clean (111) surface of copper, reaction Hf(MeCp)2Me(OMe) → Hf(MeCp)2(OMe)* + Me* (Hf(MeCp)2Me(OMe) = methoxo(methyl)bis(methylcyclopentadienyl)hafnium), 1.48 nm² periodic slab model / r²SCAN+rVV10 (remark: this method missed its lab check on barriers; from a constrained structure, not a true saddle) / activation barrier from the adsorbed state: 0.55 eV / ΔE‡ relative to the separated reactants: -0.63 eV
otherwise H-covered Si(001)-2×1, reaction Si2H6(g) → SiH3* + SiH3* (dissociative adsorption) at neighbouring atoms of two dimers in one row (bare Ge and bare Ge), 2.36 nm² cell / r²SCAN+rVV10 (remark: this method missed its lab check on barriers) / activation energy from the adsorbed state: 0.31 eV / ΔETS with reactants at infinite separation as reference: -0.12 eV / reverse reaction barrier: 2.29 eV / energetic span δE, max(Ej − Ei) with state j after state i: 0.31 eV
clean silicon (001) 2×1 surface with SB steps of the rebonded type, reaction AsH3(g) → AsH2* + H* (dissociative adsorption) at two neighbouring rebonded atoms at a step's foot (bare Si and bare Si), 4.73 nm² simulation cell / r²SCAN+rVV10 (remark: this method missed its lab check on barriers; the steps were kept buckled, though a level form with spins is lower in some methods) / activation energy from the adsorbed state: 0.15 eV / ΔETS with reactants at infinite separation as reference: -0.35 eV
methylated a-SiO2 representing SiOCH, with surface densities of 2.8 nm⁻² for Si-CH3 and 1.4 nm⁻² for OH, reaction O-H* + SiCl4 → O-SiCl3* + HCl, 1.45 nm² periodic slab model / rev-vdW-DF2//r²SCAN+rVV10 (remark: r2SCAN+rVV10 missed its lab check on barriers; one patch of a glass that a learned potential made; the slab may have a lower form) / activation barrier from the adsorbed state: 1.01 eV / ΔE‡ relative to the separated reactants: 0.58 eV
clean Si(001)-2×1 with a single Sn atom at the nearest non-bonded equivalent surface site, reaction AsH3(g) → AsH2* + H* (dissociative adsorption) at the two atoms of one dimer (bare Si and bare Si), 2.36 nm² simulation cell / RPBE//r²SCAN+rVV10 (remark: r2SCAN+rVV10 missed its lab check on barriers; the adsorbed state is at another site) / activation energy from the adsorbed state: 0.59 eV
Ge(111) surface with each topmost Ge atom bonded to one H atom, etch step (*Ge)3GeF + HCl(g) → (*Ge)2GeClF + *GeH (HCl breaking the Ge-Ge back bond), lateral cell size: 1.25 nm² / HSE06-D3(BJ)//r²SCAN+rVV10 with a ωB97M-V cluster correction (remark: r2SCAN+rVV10 missed its lab check on barriers) / activation energy from the adsorbed state: 2.20 eV / saddle-point energy relative to the separated-reactant asymptote: 1.89 eV / activation energy of the reverse reaction: 1.72 eV
clean GaN (11-20) facet, reaction Mg (adatom) + Ga (top layer) → Mg (top layer) + Ga (adatom) (an adatom's exchange into the top layer), 1.14 nm² simulation cell / rev-vdW-DF2//r²SCAN+rVV10 (remark: not checked against measurements) / E_act: 0.66 eV / reverse reaction barrier: 1.45 eV
amorphous MoO3 surface bearing 4.1 OH groups per square nanometer, a model of the native oxide on Mo metal, reaction O-H* + MoO2(acac)2 → O-MoO(OH)(acac)2* (MoO2(acac)2 = bis(acetylacetonato)dioxomolybdenum), 1.46 nm² periodic slab model / rev-vdW-DF2//r²SCAN+rVV10 (remark: r2SCAN+rVV10 missed its lab check on barriers; from a constrained structure, not a true saddle; one patch of a glass that a learned potential made) / activation barrier from the adsorbed state: 0.69 eV / ΔE‡ relative to the separated reactants: -0.87 eV
amorphous Al2O3 with 7.2 OH per nm², etch step *Al + *OH + HF(g) + HF(g) → *Al-F + HF(g) + H2O(g) (HF turning OH into H2O, with a second HF as the proton's relay), 1.11 nm² cell / rev-vdW-DF2//r²SCAN+rVV10 (remark: not checked against measurements; one patch of a glass that a learned potential made; other bonds change too; the surface is metastable, as it has a lower form) / activation energy from the adsorbed state: 0.41 eV
clean (110) surface of tungsten, reaction [S]* + Hf(NEtMe)4 → NEtMe* + [S]Hf(NEtMe)3* (Hf(NEtMe)4 = tetrakis(ethylmethylamido)hafnium) at a full inhibitor layer of butanethiol (bound by BuSH → C4H9* + S* + ½ H2; 2.7 per nm²), 1.48 nm² periodic slab model / rev-vdW-DF2//r²SCAN+rVV10 (remark: not checked against measurements; an unconfirmed saddle; its electronic state is in doubt) / activation barrier from the adsorbed state: 1.74 eV
a-Si3N4 with an areal density of 4.3 per nm² for NH2 and 4.3 per nm² for NH, reaction N-H* + MoCl5 → N-MoCl4* + HCl, 1.16 nm² periodic slab model / rev-vdW-DF2//r²SCAN+rVV10 (remark: r2SCAN+rVV10 missed its lab check on barriers; includes a surface proton's move; its edge-sharing tetrahedra may be unusually reactive; one patch of a glass that a learned potential made; the slab has a lower form) / activation barrier from the adsorbed state: 1.43 eV
otherwise H-covered GaN(0001), reaction AlCl3(g) + NH2* → NH(AlCl2)* + HCl(g) (exchange with a surface group; the two bonds swap partners) at a surface Ga atom, H on three top atoms in four, a neighbouring Ga bears H, 1.05 nm² cell / HSE06-D3(BJ)//r²SCAN+rVV10 (remark: not checked against measurements; no saddle was found; the surface rearranged as it relaxed) / activation energy from the adsorbed state: 2.26 eV / effective energy barrier including the desorption step (largest climb from any state to any later state): 2.26 eV
amorphous TiO2 surface bearing 4.1 OH groups per nm², reaction C3H9OSi* + H2 → C3H10OSi + H* at a full inhibitor layer of (dimethylamino)trimethylsilane (bound by SiMe3(NMe2) + H* → SiC3H9* + C2H7N; 3.4 per nm²), 1.46 nm² periodic slab model / HSE06-D3(BJ)//r²SCAN+rVV10 (remark: r2SCAN+rVV10 missed its lab check on layers' densities and losses; one patch of a glass that a learned potential made) / activation barrier from the adsorbed state: 1.74 eV / ΔE‡ relative to the separated reactants: 1.63 eV / energy change of reaction from isolated reactants to adsorbed products: 1.54 eV / reaction energy from the separated reactants to the separated products: 2.15 eV / byproduct desorption energy, E_des: 0.61 eV
amorphous SiC:H dielectric whose H atomic fraction is 42% (represented by Si40C44H60), reaction Si-Si + HF → Si-F + H-Si of one molecule with one Si-Si bond, for the bond with the lowest-lying transition state identified / PBE0-D3(BJ) on r²SCAN+rVV10 geometries (remark: barely checked against measurements; the glass is a bond-switching model; probably about 0.2 eV too low, to judge by coupled cluster on molecules) / transition-state energy above the molecule's lowest state beside the bond: 1.22 eV
Pt(111) with 8.4 F per nm² on its terrace, etch step *PtF3 + *F → PtF4(g) (the Pt is an adatom, and takes F from the terrace), 1.07 nm² cell / rev-vdW-DF2//r²SCAN+rVV10 (remark: not checked against measurements; a higher saddle may lie on the way; its electronic state is in doubt) / E_act: 0.54 eV
adsorbate-free AlN(10-10), etch step Br2(g) → Br (on 1 Al and 1 N) + Br (on 1 Al) (Br2 breaking its Br-Br bond), lateral cell size: 0.93 nm² / HSE06-D3(BJ)//r²SCAN+rVV10 (remark: not checked against measurements; a lower path may exist) / activation energy from the adsorbed state: 0.05 eV / saddle-point energy relative to the separated-reactant asymptote: -1.55 eV / activation energy of the reverse reaction: 1.30 eV
bare (-111) surface of monoclinic ZrO2, reaction SiMe3(NMe2) → SiMe3* + NMe2* (dissociative adsorption), 1.33 nm² simulation cell / r²SCAN+rVV10 (remark: this method missed its lab check on barriers; a lower path may exist) / activation energy from the adsorbed state: 0.99 eV / ΔETS with reactants at infinite separation as reference: -0.35 eV / reverse reaction barrier: 0.63 eV / energetic span δE, max(Ej − Ei) with state j after state i: 0.99 eV
4H-SiC(0001), with one H on each top Si atom, reaction Mo(CO)6 → Mo(CO)5* + CO, 0.98 nm² cell / rev-vdW-DF2//r²SCAN+rVV10 (remark: r2SCAN+rVV10 missed its lab check on barriers; on the hexagonally stacked one of this polytype's two terraces; the saddle may be that of another motion) / activation barrier from the adsorbed state: 1.58 eV / ΔE‡ relative to the separated reactants: 1.32 eV
amorphous Ta2O5 with 4.7 OH groups per square nanometer, reaction O-H* + AlMe2Cl → O-AlMeCl* + CH4 (first ligand exchange), 1.27 nm² simulation cell / HSE06-D3(BJ)//r²SCAN+rVV10 (remark: r2SCAN+rVV10 missed its lab check on barriers; one patch of a glass that a learned potential made; other bonds change too) / activation energy from the adsorbed state: 0.74 eV
silicon-rich hydrogenated amorphous silicon nitride (SiN:H) with 13% H (modelled as Si52N56H16), reaction Si-N + NH3 → Si-NH2 + H-N of one molecule with one Si-N bond, mean over 3 typical bonds / r²SCAN on r²SCAN+rVV10 geometries (remark: barely checked against measurements; the glass is a bond-switching model; probably about 0.2 eV too low, to judge by coupled cluster on molecules; many such bonds gave no path; at some sites the attacked bond doesn't fully break; at some sites a higher saddle may lie on the way; at some sites it includes the molecule's move from another atom, where it may react more easily) / transition-state energy above the molecule's lowest state beside the bond: 2.71 eV
amorphous InGaZnO4 with 6.9 OH groups per square nanometer, reaction O-AlCl2* + H2O → O-AlCl(OH)* + HCl (co-reactant's ligand exchange; following O-H* + AlCl3 → O-AlCl2* + HCl; the grafted Al is bonded to one O and one OH of the surface), 1.16 nm² simulation cell / RPBE//r²SCAN+rVV10 (remark: r2SCAN+rVV10 missed its lab check on barriers; a higher saddle may lie on the way; one patch of a glass that a learned potential made; the barrier may be largely the molecule's release from another site) / activation energy from the adsorbed state: 0.89 eV / ΔETS with reactants at infinite separation as reference: 0.58 eV / reverse reaction barrier relative to the adsorbed product state: 0.33 eV / effective energy barrier including the desorption step (largest climb from any state to any later state): 0.89 eV
clean Si0.25Ge0.75(001)-2×1, strained to the lattice of Si (−3.0%), reaction GeH4(g) → GeH3* + H* (dissociative adsorption) at the two atoms of one dimer (bare Si and bare Si), 2.36 nm² cell / rev-vdW-DF2//r²SCAN+rVV10 (remark: r2SCAN+rVV10 missed its lab check on barriers; one random arrangement of the alloy; other bonds change too; the saddle covers only part of the step) / activation energy from the adsorbed state: 0.40 eV / ΔETS with reactants at infinite separation as reference: 0.08 eV
otherwise H-passivated Si(001)-2×1 surface, reaction B2H6(g) → BH3* + BH3(g) (dissociative adsorption; one BH3 stays on the Si atom) at the two atoms of one dimer (bare Si and bare P), 2.36 nm² simulation cell / rev-vdW-DF2//r²SCAN+rVV10 (remark: r2SCAN+rVV10 missed its lab check on barriers; a lower path may exist; no saddle was found) / activation energy from the adsorbed state: 1.28 eV / effective energy barrier including the desorption step (largest climb from any state to any later state): 1.28 eV
pristine monoclinic HfO2(001), etch step SOCl2(g) → Cl (on 2 Hf) + SOCl (on 2 Hf and 1 O) (SOCl2 breaking its S-Cl bond), in-plane supercell area: 1.06 nm2 / r²SCAN+rVV10 (remark: not checked against measurements; no saddle was found; the barrier from the intact adsorbed state is unknown; the surface is metastable, as it has a lower form) / Ea from the initial state of the path: 0.00 eV
clean (0001) surface of ruthenium, reaction tBuCOOH → O2CtBu* + H* (by O-H scission; tBuCOOH = pivalic acid), 1.01 nm² periodic slab model / r²SCAN+rVV10 (remark: this method missed its lab check on barriers) / activation barrier from the adsorbed state: 0.37 eV / ΔE‡ relative to the separated reactants: -0.90 eV
bare WC(0001), ending in W, etch step ClF3(g) → Cl (on 3 W) + 3 F (each on 3 W) (ClF3 breaking its Cl-F bond), in-plane supercell area: 0.88 nm2 / r²SCAN+rVV10 (remark: not checked against measurements; no saddle was found) / Ea from the initial state of the path: 0.00 eV
clean InN(10-10), reaction Mg (adatom) + In (top layer) → Mg (top layer) + In (adatom) (an adatom's exchange into the top layer), 1.61 nm² cell / RPBE//r²SCAN+rVV10 (remark: not checked against measurements) / E_act: 0.76 eV / Ea,rev (from an intermediate): 1.80 eV
clean (100) surface of TiN, reaction MoOCl4 → MoOCl3* + Cl*, 1.16 nm² periodic slab model / optB88-vdW//r²SCAN+rVV10 (remark: r2SCAN+rVV10 missed its lab check on barriers; other bonds change too; the adsorbed molecule has a nearly broken bond) / activation barrier from the adsorbed state: 0.55 eV
OH-terminated β-Ga2O3(010) with 5.8 terminal OH/nm² plus 5.8 bridging OH/nm², reaction O-H* + SnBr4 → O-SnBr3* + HBr (first ligand exchange), 1.37 nm² simulation cell / RPBE//r²SCAN+rVV10 (remark: r2SCAN+rVV10 missed its lab check on barriers; a higher saddle may lie on the way; a lower path may exist) / activation energy from the adsorbed state: 1.56 eV / ΔETS with reactants at infinite separation as reference: 1.66 eV / Ea,rev (from an intermediate): 0.57 eV / effective energy barrier including the desorption step (largest climb from any state to any later state): 1.66 eV
uncovered Rh(111) surface, reaction OMe* + H* → MeOH (ligand's removal by adsorbed hydrogen; following MeOH → OMe* + H*), 0.99 nm² simulation cell / RPBE//r²SCAN+rVV10 (remark: not checked against measurements; its electronic state is in doubt; r2SCAN+rVV10's magnetism here may be an artefact) / E_act: 0.84 eV / reverse reaction barrier relative to the adsorbed product state: 0.96 eV